First-principles data

## Sb₂Se₂Te in R3m, P_Se defect (6-fold site), 1 in 14
r2SCAN+D3(BJ) results
computed max. energy gap near E_F: 0.479 eV
computed HOMO-LUMO energy gap ΔE_HL: 0.000 eV

## ordered ZnSe₀.₈Te₀.₂ in Cm
HISS results
computed max. energy gap near E_F: 2.334 eV
computed HOMO-LUMO energy gap ΔE_HL: 2.334 eV